According to r²SCAN+rVV10, CuBe2GaSe4 (space group I-4) has a net spin moment of 0.00 μ_B/atom.
At the r2SCAN level, La3SiO (space group Pnma) (remark: the magnetic order is undecided) shows a net spin moment of 0.18 μ_B/atom.
According to r²SCAN+rVV10, Ag3PS4 (space group Cm) has a net spin moment of 0.00 μ_B/atom.
According to r2SCAN, Sc3B5C (space group P-62m) has a net spin moment of 0.00 μ_B/atom.
According to r2SCAN, ordered Cs2MgCd0.5Zn1.5Te4 (space group C2) has a net spin moment of 0.00 μ_B/atom.
At the r²SCAN+rVV10 level, ordered CsW1.5Mo1.5Te1.5Se1.5 (space group P-6) shows a net spin moment of 0.00 μ_B/atom.
At the rev-vdW-DF2 level, Ba2SnSbN (space group R3m) shows a net spin moment of 0.00 μ_B/atom.
According to PBEsol, Zr4RhN2 (space group I4/mmm) has a net spin moment of 0.00 μ_B/atom.
At the r2SCAN level, TbTeF (space group R3m) (remark: 4f moments left out) shows a net spin moment of 0.00 μ_B/atom.
At the r2SCAN level, ordered Cd0.5Zn0.5Sb2 (space group P212121) shows a net spin moment of 0.00 μ_B/atom.
According to r²SCAN+rVV10, ordered RbInTe0.5S1.5 (space group C2/c) has a net spin moment of 0.00 μ_B/atom.
At the r²SCAN+rVV10 level, Bi2GaI4 (space group P-421m) shows a net spin moment of 0.00 μ_B/atom.
According to r2SCAN, ZnIn2SnP4 (space group I-42m) has a net spin moment of 0.00 μ_B/atom.
According to HSE06, KNaCaSiS4 (space group I212121) has a net spin moment of 0.00 μ_B/atom.
At the r2SCAN level, ThMg3Ru4 (space group R-3m) shows a net spin moment of 0.00 μ_B/atom.
According to r²SCAN+rVV10, K4Ba3Bi7O21 (space group R3) has a net spin moment of 0.00 μ_B/atom.
At the r2SCAN level, Ag2MgSiTe4 (space group I-42m) shows a net spin moment of 0.00 μ_B/atom.
At the r2SCAN level, Sr4BeSi3B2O14 (space group P1) shows a net spin moment of 0.00 μ_B/atom.
According to r2SCAN, Cu2CdO4 (space group I41/a) has a net spin moment of 0.00 μ_B/atom.
At the r²SCAN+U level, MgCoCr4O8 (space group F-43m) shows a net spin moment of 0.00 μ_B/atom.
According to PBEsol, MgRh3Zn2 (space group P-3m1) has a net spin moment of 0.00 μ_B/atom.
According to r²SCAN+rVV10, Sr2MnTe6 (space group Amm2) has a net spin moment of 0.00 μ_B/atom.
According to r2SCAN, Sc3TiB8 (space group Cmmm) has a net spin moment of 0.01 μ_B/atom.
At the PBEsol level, ordered CsHg0.5Cd0.5F3 (space group Fm-3m) shows a net spin moment of 0.00 μ_B/atom.